Simulation summary

crystal	symmetry	method	magnetic moment per atom [μ_B/atom]
orthorhombic Sr$_{2}$InBSe$_{5}$	Pmc2$_{1}$, No. 26	r²SCAN	0.00
NaCu3O4	Pm-3n	GGA-PBE	0.00
orthorhombic Cs$_{2}$GeAs$_{2}$	Ibam, No. 72	r2SCAN+rVV10	0.00
orthorhombic GdRuOs	Imma, No. 74	r²SCAN	2.06
monoclinic CsKFe$_{2}$O$_{4}$	P2$_{1}$, No. 4	r²SCAN	0.00
cubic W$_{3}$Tc	Fm-3m, No. 225	r²SCAN	0.00
HfThBr8	I-4m2	r2SCAN+rVV10	0.00
rhombohedral KScTe$_{2}$	R-3m, No. 166	r²SCAN	0.00
hexagonal YMgAl$_{4}$	P6$_{3}$mc, No. 186	r²SCAN	0.00
orthorhombic Tl$_{2}$HfF$_{6}$	Amm2, No. 38	HSE	0.00
triclinic (H$_{3}$O)$_{2}$Ca(SO$_{4}$)$_{2}$	P-1, No. 2	r2SCAN+D3	0.00
monoclinic ThTiCl$_{8}$	C2, No. 5	r2SCAN+rVV10	0.00